Calculated properties

formula; symmetry; method; V/N [Å3/atom]
AgIn2Te3I; Cm; r2SCAN+rVV10; 36.1